Calculated properties

Compound & Symmetry & System & Theory & Result \\
\hline
AgAl$_{2}$Cu & R3m & (11$\bar{2}$0) slab, thickness t = 8.6 Å & DFT-PBE & γ$_{surf}$ 0.97 J m⁻² \\
ordered Cd$_{0.5}$Zn$_{0.5}$S & P3m1 & point defect Hg$_\text{Cd}$ (site 2 of 2), 1 of 8 replaced & DFT-PBE & cell length a 4.010 Å; unit-cell edge length c 13.27 Å; average distance from the dopant site to its 4 nearest neighbors 2.552 Å; relative variation of the volume per atom 0.208 % \\
Mg$_{3}$Pb$_{2}$Se$_{6}$Sn & C2/m & (010) slab, thickness t = 18.5 Å & PBE0@PBE & electron affinity χ 3.13 eV \\
TaMoSe3Te & P3m1 & neutral Mo-on-Se antisite (site 2 of 3), 24-atom cell & DFT (LDA) & electronic density of states near the Fermi level (within about 0.4 eV) 0.316 states/eV per atom \\